Simulation summary

At the r²SCAN+rVV10 level, a boron substitutional on lead in B1 lead sulphide shows a Bader charge of the B atom in charge state +1 of 1.72 e.